DFT results

## ScI3 (space group Cmcm)
r²SCAN+D3(BJ) results
mean atomic volume: 37 Å^3/atom

## CmS2 (space group P21/m, monoclinic), +1.6% axial strain in the [001] direction
PBEsol results
longest Cm bond length in the first coordination shell: 2.914 angstrom
average strain perpendicular to the loading direction: -0.309 %

## ZrTiTa2N4 (space group Pmm2, orthorhombic), (001) biaxial strain, ε = +2%
SCAN results
mean atomic volume: 11 Å^3/atom

## Ru4Co2MnNi (space group Amm2, orthorhombic)
r2SCAN results
remark: doubtful
E_f: 0.1 eV atom⁻¹

## Sr2PtAuGa12 (space group I4/mmm, tetragonal)
r²SCAN+SOC results
N(E) within ~0.4 eV of EF: 0.269 states/eV per atom

## BaNb5O8 (space group P4/m, tetragonal), (001) biaxial strain, ε = -0.75%
r2SCAN results
N(E) within ~0.4 eV of EF: 0.163 states/eV per atom
ΔE vs. the undeformed cell: 1.864 meV per atom
mean in-plane normal stress in the tension-positive convention: -3.224 GPa

## AgInSe2 (space group P42/m)
r2SCAN results
directional harmonic mean hole mass ⟨1/mh*⟩⁻¹: 0.824 m_0
Hill shear modulus: 3.25 GPa
Young's modulus E in the Hill approximation: 8.65 GPa
c11: 11.45 GPa
c12: 4.21 GPa

## In2SSeTe (space group Pm)
HSE06+D3(BJ) results
average electron effective mass: 0.15 m_0

## chalcopyrite CuAlSe2 (space group I-42d), -1% uniaxial strain along [001]
HSE06 results
average strain perpendicular to the loading direction: 0.410 %

## Y2Ni4AlSi3 (space group P-4m2, tetragonal), (001) biaxial strain, ε = -0.8%
r2SCAN results
ΔE vs. the undeformed cell: 1.232 meV per atom
mean in-plane normal stress in the tension-positive convention: -1.613 GPa

## NbCr2Se5S (space group Cm, monoclinic), -0.5% axial strain in the [010] direction
HSE06 results
calculated band-gap energy: 0.0 eV

## TlNbOBr4 (space group C2, monoclinic), (010) biaxial strain, ε = +1.6%
r²SCAN+rVV10 results
longest Br–neighbour distance in the first coordination sphere: 2.568 angstrom
out-of-plane strain ε⊥ for the (010) orientation: -0.526 %

## Pb4SSe2Te (space group Imma), Imma order with 46% unlike pairs
HSE06 results
calculated band-gap energy: 0.6 eV

## MnFe3 (space group R-3m, rhombohedral)
PET-OMat-S (machine-learned potential) results
E_f: 0.1 eV atom⁻¹

## Li3RhH6 (space group C2/m, monoclinic)
MS1 results
directional harmonic mean hole mass ⟨1/mh*⟩⁻¹: 0.565 m_0

## As2S2Se (space group Immm)
PET-OMat-S (machine-learned potential) results
frequency of the lowest Γ-point optical mode (negative values denote imaginary frequencies): -148.1 cm^-1

## MgCrF5 (space group C2/c, monoclinic), up-up-down-down spin configuration
LDA results
maximum spin magnetic moment on a single atom: 2.662 Bohr magnetons
magnetic energy difference ΔE vs. the FM-start calculation: 1.861 meV per Cr atom

## PbCuSeF (space group P4/nmm)
HSE06 results
mass density: 8.227 g/cc
mean NN distance: 2.536 angstrom
cell parameter a: 4.048 angstrom
lattice constant c: 9.085 angstrom
mean Pb-site bond distance (CN = 4): 2.538 angstrom

## CdSnBr6 (space group P-3, trigonal)
PBEsol results
average electron effective mass: 0.67 m_0

## Mg2GdAg (space group I4/mmm, tetragonal), at 4.5 GPa
HSE06 results
total magnetic moment per atom: 0.0 μ_B/atom

## Na2TiF6 (space group P-31m, trigonal), lattice fixed to that of Na2ZrF6
PET-MAD-S 1.6 (machine-learned potential) results
c44: 23.23 GPa
Poisson's ratio νH in the Hill approximation: 0.239
longitudinal sound speed in the polycrystalline material: 4.473 km s⁻¹
transverse acoustic velocity vT in polycrystalline form: 2.618 km s⁻¹
elastic-constant Debye temperature TD: 360.6 K

## Cr13CoIr2 (space group P4/mmm, tetragonal)
vdW-DF2 results
remark: doubtful: it includes the strain energy of another functional's geometry
E_f: 0.1 eV atom⁻¹

## Mn14FeCo (space group P4/mmm, tetragonal)
MACE-MPA-0 (machine-learned potential) results
Hill shear modulus: 71.18 GPa
Young's modulus E in the Hill approximation: 183.2 GPa
c11: 273.3 GPa
c12: 30.72 GPa
c13: 120.2 GPa
c33: 200.0 GPa

## VReFe4 (space group F-43m, cubic)
PBEsol results
N(E) within ~0.2 eV of EF: 1.339 states/eV per atom
spin polarization around the Fermi energy: 22.51 %
maximum spin magnetic moment on a single atom: 0.991 Bohr magnetons
magneto-crystalline anisotropy energy per atom (positive values indicate an easy axis): 0.000 meV per atom
magneto-crystalline anisotropy energy (MAE) per volume (positive values favour an easy axis): 0.000 MJ/m³
orbital magnetic moment μL of the most magnetic species: 0.032 Bohr magnetons